Calculated properties

We ran HSE06+D3 on SnGe2SSe5 (space group Cm) (ε_biax = +2.4% in the (001) plane, all other strains zero) and found that its theoretical lowest direct bandgap is 1.291 eV, its E_strained − E_unstrained is 14.02 meV per atom and its direction-averaged in-plane stress σ_ip (positive for tension) is 3.496 GPa.